Computed values

With HSE06 on r²SCAN geometries, we obtain for a Ga atom (bonded to 5 O; 3.89 Å from the defect) at an O vacancy holding one H (charge +1; as H on metal; the missing O was bonded to 2 In and 1 Zn; nearest metals In at 2.1 Å, In at 2.1 Å, Zn at 2.3 Å, Ga at 2.9 Å and Zn at 3.1 Å) in InGaZnO$_4$ (amorphous) (remark: such values missed their lab check; a learned potential made the glass; the structure isn't a minimum in HSE06) a ⁷¹Ga C_Q of 14.6 MHz.